{"formula": "am-InGaZnO4 with a surface OH concentration of 6.9 per nm²", "case": "Cl atom (in ClHInO; bonded to In; accepting an H bond from O) of the adsorbed product of the step O-InCl2* + H2O → O-InCl(OH)* + HCl (earlier: InCl3 monomer binds at O-H and loses Cl as HCl), 0.86 nm⁻² coverage", "xc": "PBEsol ΔSCF on r2SCAN+rVV10 geometries", "remark": "its lab check passed, but had no case like this; one small patch, and a learned potential made the glass; the surface is metastable, as it has a lower form; the product may have lower forms", "Cl 2p3/2 binding energy (referenced to the vacuum level of the adsorbate-free surface, calibrated to one measured line) [eV]": 203.53}
{"formula": "V_O–H complex near the m-HfO2(001)/a-SiO2 interface", "case": "z = 0.2 Å into m-HfO2, with z = 0 at interface 1", "xc": "r²SCAN", "remark": "one site in one model; the defect moves or rebonds away from this site; includes a wider rearrangement of the stack; its depth differs with its charge; the same calculation in HSE06 missed its lab check", "+1/-1 transition energy with respect to the valence-band top of monoclinic HfO2 [eV]": 3.77}
{"formula": "bare Rh(111) surface", "case": "band of the Al-C stretch of CH3 bonded to Al (mixed with the rock of CH3 bonded to Al; one mode per cell) at the reacting site before the step Cl* + AlMe2* → AlMe2Cl (earlier: AlMe2Cl monomer dissociates at its bond to Cl), simulation cell of 1.0 nm²", "xc": "GGA-PBEsol", "remark": "such values missed their lab check in r2SCAN+rVV10", "harmonic frequency [1/cm]": 659}
{"formula": "2H-WSe2", "case": "nearest-neighbor O_Se–Nb_W pair, 2H, expt. lattice, -1 charge state", "xc": "r²SCAN", "average Bader charge of 2 Se atoms 4.2 Å from the defect center [e]": -0.56, "average Bader charge of 2 W atoms 4.2 Å from the defect center [e]": 1.07}
{"formula": "gaseous BiOF", "case": "name: fluorooxobismuth", "xc": "binary-encounter-Bethe (BEB) theory on G0W0 levels//ωB97X-D3(BJ)", "remark": "this method missed its lab check", "total electron-impact ionization cross section at the peak [Å²]": 7.27}
{"formula": "wurtzite GaN", "case": "nearest-neighbor Si_Ga–Li_Ga pair, charge +1, spin 1, about C1 symmetry, nucleus: Si with 4 N at 1.73 to 1.80 Å, part of the defect, 3.87 Å from the atom with the most spin", "xc": "DD-PBE0 on HSE06 geometries", "remark": "the isotropic part lacks core polarization", "²⁹Si a_iso [MHz]": 1.11, "²⁹Si dipolar hyperfine coupling T (A∥ = a_iso + 2T) [MHz]": -0.17}
{"formula": "post-reaction complex of the ligand exchange GeCl4 + In(CH3)3 → GeCl3CH3 + In(CH3)2Cl in the gas phase", "case": "2S+1 = 1", "xc": "ωB97M-V//ωB97X-D3(BJ)", "remark": "not checked against measurements", "H(298 K) − ΣH(free reactants, 298 K) [kJ/mol]": -148.6}
{"formula": "breaking of the Ge-O bond by HCl(aq) in germanium silicate modeled as the cluster GeF3-OSi(OH)3", "case": "extra explicit H2O: 3, etchant: 1 mol/L, preassociated, mechanism: associative", "xc": "ωB97M-V/SMD//B3LYP-D4", "remark": "this method missed its lab check", "ΔE_elec(separated reactants → TS4, H transfer) [kJ/mol]": -88.2, "ΔE_el for separated reactants → Int4 (adduct) [kJ/mol]": -88.8, "relative electronic energy of the Ge–O bond-breaking transition state TS5 (separated reactants as zero) [kJ/mol]": -81.6, "electronic energy of the product complex relative to the isolated reactants [kJ/mol]": -110.3}